DFT results

Compound & Symmetry & Case & Method & Remark & Result \\
\hline
rhombohedral W2PSe4Cl3 & R3 & - & HSE06 & - & calculated smallest direct gap 2.04 eV \\
trigonal Li3Rh & P-3m1 & - & r²SCAN+D4 & - & net transport spin polarization along the majority-spin direction 32 %; root mean square Fermi velocity 6.60 10⁵ m/s; min. plasma freq. over all directions 3.55 eV; max. plasma freq. 6.72 eV; ρλ product 15.0 10⁻¹⁶ Ω m²; resistivity × electron MFP, best axis 8.1 10⁻¹⁶ Ω m² \\
cubic CsRbAu2 & Fm-3m & carriers: holes & PBEsol, with HSE06's band energies & - & μp along the axis of maximum hole mobility, from full matrix elements 200 cm2/V·s; weighted hole mobility μ(m*_DOS/me)^(3/2) 13 cm2/V·s; hole transport relaxation time τh 20 fs; magnitude of the Seebeck coefficient at a hole concentration of 10¹⁸ cm⁻³ in that model 280 μV K⁻¹; relative contribution of acoustic phonons to the hole resistivity 0.0 %; HSE06 valence-band density-of-states mass 0.16 mₑ \\
rhombohedral cesium cadmium nitrite & R3 & - & r2SCAN & - & magnetization M 0.00 Bohr magnetons per atom \\
tetragonal beryllia & P42/mnm & temperature: 300, bands: hse06, carriers: holes, doping: 19 & strained cells' stresses (r²SCAN) & - & AMSET input longitudinal modulus 399 GPa \\
trigonal LiNbTeO6 & P312 & - & r2SCAN & without LO-TO splitting & ω_max(Γ) 722 cm⁻¹ \\
YBiCu2S4 & P3m1 & - & PBEsol, of the electrons alone & - & refr. index 3.714; optical anisotropy Δn 0.509 \\
rhombohedral Ba2AsI & R-3m & - & r²SCAN+rVV10 & - & magnetization M 0.00 Bohr magnetons per atom \\